First-principles data

At the r²SCAN-D4//ωB97X-D3(BJ) level, the gas-phase oxidative addition WCp2 + H2O → WHCp2(OH) (remark: the same calculation in ωB97M-V missed its lab check on transition metals' reaction enthalpies; strong spin-orbit coupling is left out) shows a reaction enthalpy at 298 K of -151.0 kJ/mol. According to ωB97M(2)//PBE0-D3(BJ), the gas-phase reaction SnF4 + H2O → SnF3(OH) + HF (remark: not checked against measurements) has a reaction enthalpy at 298 K of 15.5 kJ/mol. At the PW6B95-D3(BJ)//ωB97X-D3(BJ) level, the gas-phase silylation Ni(CH2CHCH2)Cp + Si2H6 → Ni(SiH3)Cp + SiH3CH2CHCH2 (remark: not checked against measurements) shows a reaction enthalpy at 298 K of 66.9 kJ/mol. At the r²SCAN-D4//ωB97X-D3(BJ) level, the ligand-exchange pathway from TiBr4 + SiH2I2 to TiBr3I + SiH2BrI in the gas phase (remark: not checked against measurements) shows a reaction enthalpy at 298 K of 1.2 kJ/mol. According to PBE0-D3(BJ)//ωB97X-D3(BJ), the ligand-exchange pathway from TaI5 + Si2H6 to TaHI4 + SiH3SiH2I in the gas phase (remark: not checked against measurements) has a reaction enthalpy at 298 K of 16.7 kJ/mol. According to CCSD(T)//PBE0-D3(BJ), the gas-phase reaction Al(N(CH3)2)Cl2 → AlHCl2 + CH3NCH2 (remark: not checked against measurements) has a reaction enthalpy at 298 K of 182.0 kJ/mol. At the PBE0-D3(BJ) level, the gas-phase reaction ZrCl4 + HF → ZrFCl3 + HCl (remark: not checked against measurements) shows a reaction enthalpy at 298 K of -18.1 kJ/mol and a reaction entropy at 298 K and 1 bar of 15 J/(mol K). At the CCSD(T)//PBE0-D3(BJ) level, the gas-phase reaction AsH2Et → AsH3 + C2H4 (remark: not checked against measurements) shows a reaction enthalpy at 298 K of 95.4 kJ/mol. At the ωB97M-V//ωB97X-D3(BJ) level, the formation of CoCl and SiH3Cl from CoCl2 and SiH3 via gas-phase abstraction (remark: this method missed its lab check on transition metals' reaction enthalpies) shows a reaction enthalpy at 298 K of -70.3 kJ/mol, a Gibbs energy of reaction at 100 °C and 1 bar of -67.8 kJ/mol, a Gibbs energy of reaction at 200 °C and 1 bar of -67.5 kJ/mol, a Gibbs energy of reaction at 300 °C and 1 bar of -67.2 kJ/mol and a Gibbs energy of reaction at 400 °C and 1 bar of -66.9 kJ/mol. According to ωB97M-V//PBE0-D3(BJ), the gas-phase reaction Pt(MeCp)Me3 + SiH4 → Pt(MeCp)HMe2 + SiH3Me (remark: not checked against measurements) has a reaction enthalpy at 298 K of -56.6 kJ/mol, a Gibbs energy of reaction at 298 K and 1 bar of -61 kJ/mol, a Gibbs energy of reaction at 500 K and 1 bar of -65 kJ/mol and a Gibbs energy of reaction at 700 K and 1 bar of -69 kJ/mol. According to PBE0-D3(BJ)//ωB97X-D3(BJ), the ligand-exchange pathway from RhCl(CO)2 + BH3 to RhH(CO)2 + BH2Cl in the gas phase (remark: not checked against measurements) has a reaction enthalpy at 298 K of -16.6 kJ/mol. According to ωB97M-V//PBE0-D3(BJ), the gas-phase reaction Zr(NHtBu)(OMe)3 → Zr(NH2)(OMe)3 + Me2C=CH2 (remark: not checked against measurements) has a reaction enthalpy at 298 K of 69.2 kJ/mol, a Gibbs energy of reaction at 298 K and 1 bar of 12 kJ/mol, a Gibbs energy of reaction at 500 K and 1 bar of -29 kJ/mol and a Gibbs energy of reaction at 700 K and 1 bar of -70 kJ/mol. According to rev-vdW-DF2//PBE0-D3(BJ), the gas-phase reaction Al(CH3O)Cl2 → AlHCl2 + HCHO (remark: not checked against measurements) has a reaction enthalpy at 298 K of 200.3 kJ/mol. According to r²SCAN-D4//ωB97X-D3(BJ), gas-phase CH3OH oxidative addition to the (acac)Ir fragment giving (acac)IrH(CH3O) (acac: acetylacetonate) (remark: the same calculation in ωB97M-V missed its lab check on transition metals' reaction enthalpies) has a reaction enthalpy at 298 K of -204.7 kJ/mol. According to CCSD(T)//PBE0-D3(BJ), the gas-phase reaction CH3N(CH3)CHO → CH3N(CH2)CHO + H (remark: not checked against measurements) has a reaction enthalpy at 298 K of 391.4 kJ/mol. According to ωB97M-V//ωB97X-D3(BJ), the gas-phase oxidative addition IrCp(CO) + HI → IrHCpI(CO) (remark: this method missed its lab check on transition metals' reaction enthalpies; strong spin-orbit coupling is left out) has a reaction enthalpy at 298 K of -285.7 kJ/mol, a Gibbs energy of reaction at 100 °C and 1 bar of -225.0 kJ/mol, a Gibbs energy of reaction at 200 °C and 1 bar of -208.3 kJ/mol, a Gibbs energy of reaction at 300 °C and 1 bar of -191.5 kJ/mol and a Gibbs energy of reaction at 400 °C and 1 bar of -174.8 kJ/mol. At the ωB97M(2)//PBE0-D3(BJ) level, the gas-phase reaction MoF4 + NH3 → MoF3(NH2) + HF (remark: not checked against measurements) shows a reaction enthalpy at 298 K of 37.9 kJ/mol. According to r²SCAN-D4//PBE0-D3(BJ), the gas-phase reaction CH3NC(CH3)NCH2 → CH3C(N)NCH2 + CH3 (remark: not checked against measurements) has a reaction enthalpy at 298 K of 285.7 kJ/mol. According to ωB97M-V//PBE0-D3(BJ), the gas-phase reaction ZnMe(OiPr) → ZnMe(OH) + propene (remark: not checked against measurements) has a reaction enthalpy at 298 K of 54.4 kJ/mol, a Gibbs energy of reaction at 298 K and 1 bar of 2 kJ/mol, a Gibbs energy of reaction at 500 K and 1 bar of -36 kJ/mol and a Gibbs energy of reaction at 700 K and 1 bar of -73 kJ/mol. According to PBE0-D3(BJ), the gas-phase reaction RuCp(dmpd) + H2 → RuCpH + Hdmpd (dmpd: 2,4-dimethylpentadienyl) (remark: not checked against measurements) has a reaction enthalpy at 298 K of 274.9 kJ/mol and a reaction entropy at 298 K and 1 bar of 106 J/(mol K). At the PBE0-D3(BJ)//ωB97X-D3(BJ) level, the gas-phase reaction MoCl5 + SiH(OSiH3)3 → MoHCl4 + SiCl(OSiH3)3 (second reactant: a molecular model of a hydride; surface modeled: silica) (remark: not checked against measurements) shows a reaction enthalpy at 298 K of -47.1 kJ/mol. At the ωB97M-V//PBE0-D3(BJ) level, the gas-phase reaction Mo(PhEt)2 → Mo(cyclo[C(CH2)CHCHCHCHCH])(PhEt) + CH3 (PhEt: ethylbenzene) (remark: not checked against measurements) shows a reaction enthalpy at 298 K of 312.5 kJ/mol. At the ωB97M-V//PBE0-D3(BJ) level, the gas-phase reaction InMe3 + NH3 → InMe2(NH2) + CH4 (remark: not checked against measurements) shows a reaction enthalpy at 298 K of -45.1 kJ/mol, a Gibbs energy of reaction at 298 K and 1 bar of -43 kJ/mol, a Gibbs energy of reaction at 500 K and 1 bar of -43 kJ/mol and a Gibbs energy of reaction at 700 K and 1 bar of -42 kJ/mol. According to ωB97M-V//PBE0-D3(BJ), the gas-phase reaction Ir(C5Me5)(CO)2 + NH3 → Ir(NH2)(CO)2 + C5Me5H (remark: not checked against measurements) has a reaction enthalpy at 298 K of 174.5 kJ/mol, a Gibbs energy of reaction at 298 K and 1 bar of 164 kJ/mol, a Gibbs energy of reaction at 500 K and 1 bar of 155 kJ/mol and a Gibbs energy of reaction at 700 K and 1 bar of 147 kJ/mol.